DFT results

Within r2SCAN+rVV10, a loss peak (mostly the antisymmetric C-H stretch of CH3 bonded to Si) in the infrared difference spectrum (after less before, reacting groups only, field normal to the surface, 20 cm-1 line width) of the step SiMe3* → SiMe2* + Me* (earlier: SiMe3(NMe2) dissociates at its bond to NMe2) on bare Al(111) (1.1 nm² cell) (remark: such values missed their lab check in r2SCAN+rVV10; the product may have lower forms) is found to have a ν̃_harm of 3062 cm-1. Within r2SCAN+rVV10, the band of the C-H stretch of CH3 bonded to N (the 2nd highest in wavenumber of 3 such; one mode per cell) at the reacting site after the step SiMe3* → SiMe2* + Me* (earlier: SiMe3(NMe2) dissociates at its bond to NMe2) on clean Ru(0001) surface (cell area 1.0 nm²) (remark: such values missed their lab check in r2SCAN+rVV10; the product may have lower forms) is found to have a ν̃_harm of 2859 cm-1, an anharmonic frequency (Morse estimate) of 2722 cm-1 and a harmonic frequency with H replaced by D of 2068 cm-1. The band of the Si-O stretch of O bonded to Hf and Si (mixed with the bend of OH bonded to Hf and Si; one mode per cell) at the reacting site after the step O-H* + HfCl4 → O-HfCl3* + HCl on (10-10) surface of α-quartz SiO2 bearing 7.6 vicinal silanols per nm² (cell area 1.3 nm²) was studied in r2SCAN+rVV10 (remark: such values missed their lab check in r2SCAN+rVV10; the product may have lower forms), where its ν̃_harm equals 1058 cm-1. Si on In's site next to a vacancy of O in bixbyite In2O3 (Ia-3) (charge +3, C1 symmetry, local vibrational mode: the 3rd highest of 4, mainly a stretch of O-Si) was studied in r2SCAN meta-GGA (remark: its lab check passed, but had no case like this), where its ν_harm equals 772 cm-1, its harmonic frequency with the defect's ²⁸Si replaced by ³⁰Si equals 767 cm-1 and its harmonic vibrational frequency with ¹⁸O substituted for ¹⁶O at an O site 1.69 Å from the defect Si atom equals 748 cm-1. Within r2SCAN meta-GGA, Zr at the La position next to Al at the La position in hexagonal La2O3 (charge -1, C1 symmetry, local vibrational mode: the 2nd highest of 4 found about its light atoms) (remark: its lab check passed, but had no case like this) is found to have a ν_harm of 686 cm-1. Within rev-vdW-DF2, the band of the Hf-Cl stretch of Cl bonded to Hf (the lower in wavenumber of 2 such; one mode per cell) at the reacting site after the step S-H* + HfCl4 → S-HfCl3* + HCl on Ge(100)-(2×1), with one SH and one H on each dimer, and every SH on the same side of the row (1.3 nm² cell) (remark: the product may have lower forms) is found to have a ν̃_harm of 309 cm-1. Within GGA-PBEsol, the band of the S-H stretch of weakly hydrogen-bonded SH bonded to three Zn (2 modes per cell) on one-third dissociated H2S monolayer on zinc-blende ZnS(110) (one molecule per surface Zn, fragments SH and H) (cell area 1.2 nm²) is found to have an intensity-weighted harmonic frequency ΣI_iω_i/ΣI_i of 2426 cm-1. Si at the Ga position next to Ca at the Ga position in GaN (charge 0, C1 symmetry, local vibrational mode: the 8th highest of 9, in a phonon gap) was studied in r2SCAN meta-GGA (remark: its lab check passed, but had no case like this), where its ν_harm equals 399 cm-1 and its harmonic frequency with the defect's ²⁸Si replaced by ³⁰Si equals 393 cm-1. The band of the Hf-O stretch of OH bonded to two Hf (mixed with the antisymmetric Hf-O stretch of O bonded to four Hf; antisymmetric Hf-O stretch of O bonded to C and two Hf; one mode per cell) at the reacting site after the step O-H* + Hf(OMe)4 → O-Hf(OMe)3* + MeOH on hydroxylated monoclinic HfO2(-111), with 2.3 terminal OH and 2.3 bridging OH per nm² (1.3 nm² cell) was studied in r2SCAN+rVV10 (remark: such values missed their lab check in r2SCAN+rVV10; the product may have lower forms; less sure, as it couples to atoms that were held), where its ν̃_harm equals 507 cm-1 and its harmonic frequency with H replaced by D equals 493 cm-1. Within GGA-PBEsol, the band of the antisymmetric Al-O stretch of OH bonded to two Al (one mode per cell) at the reacting site after the step Ru(chd)(CO)3 → Ru(chd)(CO)2* + CO (chd = 1,3-cyclohexadiene) on hydroxyl-terminated α-Al2O3(0001) (15.3 μ-OH/nm²) (cell area 1.4 nm²) (remark: such values missed their lab check in r2SCAN+rVV10; the product may have lower forms; less sure, as it couples to atoms that were held) is found to have a ν̃_harm of 568 cm-1. The band of the rock of CH3 bonded to N (the 2nd highest in wavenumber of 3 such; 2 modes per cell) at the reacting site after the step SiMe3(NMe2) → SiMe3* + NMe2* on Si3N4(0001) (β phase, clean surface) (cell area 1.5 nm²) was studied in r2SCAN+rVV10 (remark: such values missed their lab check in r2SCAN+rVV10; the product may have lower forms), where its intensity-weighted harmonic frequency ΣI_iω_i/ΣI_i equals 1146 cm-1 and its harmonic frequency with H replaced by D equals 904 cm-1. Sc at the Si position next to a C-on-Si antisite defect in 4H-SiC (4H polytype, charge -1, C1 symmetry, local vibrational mode: the 4th highest of 5, mostly of atoms other than the defect's C, in a phonon gap) was studied in r2SCAN meta-GGA (remark: its lab check passed, but had no case like this), where its ν_harm equals 666 cm-1 and its harmonic wavenumber for ¹²C → ¹³C substitution at a site 1.60 Å from the C atom of the defect equals 654 cm-1.